compound, space group, case, method, result
ordered WS1.5Te0.5, R3m, "vanadium at the W position (next to 3 S and 3 Te), substituted fraction x = 1/8", DFT-PBE, theoretical ε(lowest unoccupied) − ε(highest occupied) 0.000 eV
ordered In0.5Al0.5N, Pmc2_1, -, SevenNet-0 (machine-learned potential), mean atomic volume 13.1 Å³ per atom